Simulation summary

| Compound | Symmetry | Case | Theory | Remark | Result | experiment |
|---|---|---|---|---|---|---|
| CaV₂O₅ | Pmmn, No. 59 | - | HSE06 | not the ground state | calculated occupied-unoccupied gap 3.124 eV; highest spin magnetic moment among all atomic sites 0.777 Bohr magnetons | - |
| Hf2TiTaS2Te5Se | Pm | - | TPSS | - | density of states within about 0.4 eV of the Fermi energy 0.437 states/eV per atom | - |
| Cs₄HF₃ | Pm3̄m, No. 221 | Cl_F defect, 1 out of 12 | PBEsol | - | energy of substitution 1.60 eV | - |
| BaCuAs | P6₃/mmc, No. 194 | neutral Vac_Cu defect, 24-atom host supercell, chemical potentials taken from the elemental phases | r2SCAN+SOC | - | defect formation enthalpy ΔHf 0.40 eV | - |
| Ir₃Pt | C2/m, No. 12 | Pd_Pt defect, 1 out of 9 | r2SCAN | - | energy of substitution -0.01 eV | - |
| TiRh₂Al₈ | Immm, No. 71 | neutral Vac_Al defect (next to 7 Al, 3 Rh and 1 Ti), 33-atom host supercell, chemical potentials taken from the elemental phases | PBEsol | - | defect formation enthalpy ΔHf 2.19 eV | - |
| Li12Cu3Se2Br13 | Cm | far pair | r2SCAN+D3(BJ) | doubtful: it includes the strain energy of another functional's geometry | defect–defect interaction energy (negative if attractive) 1.990 eV | - |
| yttrium arsenate | P6₂22, No. 180 | - | vdW-DF3-opt2 | - | calculated band-gap energy 4.11 eV | - |
| GaB₄P₅ | R3m, No. 160 | Al_Ga defect, 1 out of 4 | PET-MAD-S 1.6 (machine-learned potential) | - | energy of substitution -0.28 eV | - |
| (110) full-Heusler MnCu₂In surface | - | 8.6 Å slab | r2SCAN | - | average nearest-neighbor distance 2.616 angstrom; film thickness t from the outermost nuclear positions 7.606 angstrom; smallest interatomic separation 2.605 angstrom | - |
| brownmillerite dicalcium aluminate | - | - | N12 | doubtful: it includes the strain energy of another functional's geometry | E_f -3.00 eV atom⁻¹ | Ca2Al2O5 (phase not stated): formation enthalpy -707 kcal/mol (298 K) |
| Ga3AlB4N8 | P3m1 | - | HSE06 | - | E_f -0.60 eV atom⁻¹ | - |
| VMn₃Te₈ | - | Cr_Mn defect in a sheet, 1 out of 9 | r2SCAN | - | cell parameter a 7.610 angstrom; thickness between the outermost atoms 3.253 angstrom; doped-site bond distance d_avg, averaged over the 6 nearest neighbours 2.727 angstrom; change in the in-plane area per atom -0.305 % | - |
| padmaite (PdBiSe) | - | - | HISS | - | density of states within about 0.4 eV of the Fermi energy 0.317 states/eV per atom | - |
| Hf₂TiWNi₂Si₆ | Cm, No. 8 | - | PET-OMat-S (machine-learned potential) | - | volume 15.0 Å3/atom | - |
| Ti5O | C2/c | - | BEEF-vdW | - | density of states within about 0.4 eV of the Fermi energy 0.902 states/eV per atom | - |